LAK on r²SCAN geometries predicts that an In atom (neighbours O at 2.05, 2.06, 2.08, 2.12 and 2.57 Å; nearest metal In at 3.04 Å; 2.8 Å from the defect) at an O vacancy with one H 2.8 Å away (charge 0; as H on metal; the missing O was bonded to 1 In and 2 Ga; the metals nearest to the vacant site are Ga at 2.1 Å, In at 2.2 Å, Ga at 2.6 Å, In at 2.8 Å and Ga at 3.2 Å) in amorphous In-Ga oxide (In:Ga = 1:5) (remark: a learned potential made the glass; this form is never the stable one in HSE06) has a net s spin on the atom (in its PAW sphere) of 0.019 electrons, a net p spin on the atom (in its PAW sphere) of 0.013 electrons and a net d spin on the atom (in its PAW sphere) of 0.009 electrons.